DFT results

## B2H6 adsorbed on bare Pt(111), coverage 0.94 per nm², reacted: split into B2H3 (on Pt) and 3 × H (on Pt), 4 B-H bonds opened
rev-vdW-DF2 results
min. d(B–Pt), adsorbate B to surface Pt: 2.10 Å